formula  symmetry  theory  remark  formation enthalpy [eV/atom]
Zr$_3$Ru  Pm-3n, #223  LDA  -  -0.17
Hf5CrN6  C2/m  r2SCAN  not the ground state  -1.66